CaO₆OsRa₂ [Fm3̄m] by r²SCAN -> E_f -2.48 eV/atom